| Crystal | Space group | Case | Theory | Result |
|---|---|---|---|---|
| Hf₃Si₂ | P4/mbm | point defect Er_Hf (4-fold site), 8.33% Er substitution | HSE12s | electronic DOS in a window of about ±0.4 eV centered on the Fermi energy 0.569 states/eV per atom; spin polarization ratio near the Fermi energy -4.80 %; M_tot per cell 3.839 Bohr magnetons; maximum site-projected spin moment 3.098 Bohr magnetons |
| PbSnPo2 | R-3m | - | PET-MAD-S 1.6 (machine-learned potential) | frequency of the lowest Γ-point optical mode (negative values denote imaginary frequencies) -26.98 cm⁻¹ |
| Hf2MnRh | P4/mmm | Cu substituting for Mn, 1 in 8 | r²SCAN | lattice parameter along the a axis 3.194 Å; lattice parameter c 6.410 Å; average of the 8 shortest interatomic distances from the doping site 2.749 Å; change in average atomic volume 0.527 % |
| MgCu2Zn4 | R-3m | - | GGA-PBEsol | atomic volume 14 Å3/atom |
| MgBeSi2As2P2 | C2 | - | HSE | formation enthalpy -0.4 eV per atom |
| Cs2PaF7 | C2/c | neutral F vacancy (site 1 of 4), 40-atom cell | GGA-PBEsol | M_tot per cell 1 Bohr magnetons; maximum site-projected spin moment 0.334 Bohr magnetons |
| RuCo₂Cu | I4̄m2 | neutral point defect v_Cu, supercell size: 36 atoms | r2SCAN+rVV10 | electronic DOS in a window of about ±0.4 eV centered on the Fermi energy 0.599 states/eV per atom; spin polarization ratio near the Fermi energy -30.80 %; M_tot per cell 50.59 Bohr magnetons; maximum site-projected spin moment 2.106 Bohr magnetons |
| PbCdSn2S4 | Imma | - | GGA-PBEsol | D_calc 6.120 g/cm³; average distance from each atom to its closest neighbor 2.822 Å; lattice parameter along the a axis 8.054 Å; cell length b 8.087 Å; lattice parameter c 11.42 Å; avg. distance from S to its 6 NNs 2.855 Å |